parallel heterobilayer of CdCl2 on ZrSe2 with AbC AbC stacking, sites labeled bottom to top, uppercase for anions and lowercase for cations, strained to the same lattice parameter by rev-vdW-DF2 (remark: not checked against measurements; sensitive to the choice of valence shells) => d_int (distance between the layers' facing atomic planes) 3.018 Å
antiparallel AbbA BaaB stacking of bilayer GaSe-prototype InS, sites labeled bottom to top, uppercase for anions and lowercase for cations by optB86b-vdW (remark: not checked against measurements) => d_int (distance between the layers' facing atomic planes) 2.979 Å, interlayer shear mode of rigid layers 14.4 cm⁻¹, interlayer breathing mode frequency in the rigid-layer approximation 27.9 cm⁻¹
a bilayer of HfSSe (S-Hf-Se from the bottom) on HfSSe (Se-Hf-S from the bottom) in AcB CaB stacking, sites lettered from the bottom, anions in capitals by rev-vdW-DF2 (remark: not checked against measurements; sensitive to the choice of valence shells) => d_int (distance between the layers' facing atomic planes) 3.019 Å
two-layer GaSe in parallel orientation (lower layer AbbA, upper layer BccB), in-plane lattice strained -4% along both axes, site letters run upward, cations lowercase and anions uppercase by optB86b-vdW (remark: not checked against measurements; sensitive to the choice of valence shells) => d_int (distance between the layers' facing atomic planes) 3.291 Å
bilayer of PtSSe (S-Pt-Se from the bottom) on PtSSe (Se-Pt-S from the bottom) in AcB CbA stacking, sites labeled bottom to top, uppercase for anions and lowercase for cations by rev-vdW-DF2 (remark: not checked against measurements; sensitive to the choice of valence shells) => d_int (distance between the layers' facing atomic planes) 2.942 Å